| Formula | Space group | Functional | Remark | Energy of mixing from Ca4Cd and Ba4Cd in the I4/m structure [meV/atom] |
|---|---|---|---|---|
| Ba5Ca3Cd2 | P1 | optB88-vdW | doubtful: it includes the strain energy of another functional's geometry | 23.21 |